Simulation summary

With GGA-PBE, we obtain for Co1 Li1 O2 [P6_3mc, #186] a total energy with respect to the R-3m structure of 17.66 meV per atom.